Calculated properties

- BeCdSi2P4 (I-4, no. 82), Si-site As, site 2d at 0 0.5 0.75: r²SCAN with HSE06 band edges no. of unpaired e⁻ (charge +1) 0.00, no. of unpaired e⁻ (charge 0) 1, no. of unpaired e⁻ (charge -1) 0.00